Computed values

formula, symmetry, case, functional, remark, result
clean Al(111) surface, -, "band of the C-H stretch of CH3 bonded to N (mixed with the antisymmetric C-H stretch of CH3 bonded to N; the higher in wavenumber of 2 such; 2 modes per cell) at the reacting site after the step SiMe3(NMe2) → SiMe3* + NMe2*, 1.1 nm² cell", r2SCAN+rVV10, such values missed their lab check in r2SCAN+rVV10; the product may have lower forms, harmonic wavenumber of the lowest mode in the band 2963 cm^-1; upper end of the band's harmonic frequency range 2969 cm^-1
ZrSiO4, I41/amd, "P on Si's site next to a vacancy of Si, charge 0, Cs symmetry, local vibrational mode: the highest of 2, mainly a stretch of O-O", RPBE at r2SCAN's lattice, "its lab check passed, but had no case like this", harmonic wavenumber ν̃ 1183 cm^-1
additional titanium atom in the amorphous LaAlO₃ matrix, -, mean over cells' lowest sites, r2SCAN+rVV10 on r2SCAN geometries, not checked against measurements; a learned potential made the glass; charge or spin leaves the guest in some cells, trap level E_t − E_v (+2/+1) 3.50 eV
ordered Hf₀.₅Zr₀.₅O₂, Pc, "aluminum–nitrogen complex (Al_Hf–N_O), polar orthorhombic phase, Hf and Zr in alternate (001) planes, charge +1, spin 1/2, on the O site with 2 Hf and 1 Zr at a mean 2.11 Å, about C1 symmetry, nucleus: Al with 4 O at 1.81 to 2.00 Å and 1 N at 1.93 Å, part of the defect, 1.93 Å from the atom with the most spin", hybrid DFT (HSE06), the isotropic part lacks core polarization, isotropic component of the aluminum-27 hyperfine interaction -33.4 MHz; ²⁷Al anisotropic hyperfine constant b (A∥ = a + 2b) 0.71 MHz